Computed values

| Crystal | Method | Remark | Formation energy [eV] |
|---|---|---|---|
| threefold O beside Sn and La in HfO2 at Δμ(O) = −2 eV | VASP (PBEsol, Makov-Payne) | Fermi level 2 eV below the conduction edge | 1.62 |